Computed values

amorphous SiO2 with a surface OH density of 4.1 nm⁻², Si atom (in a molecule with no bond to the surface; bonded to 4 O) of intact adsorbed Si(OEt)4, at a coverage of 0.69/nm² by r²SCAN+rVV10 (remark: one small patch, and a learned potential made the glass; the surface is metastable, as it has a lower form) → minimum Si–O bond length 1.61 angstrom, longest Si–O bond length 1.64 angstrom, vertical distance above the highest heavy atom of the adsorbate-free surface 0.6 angstrom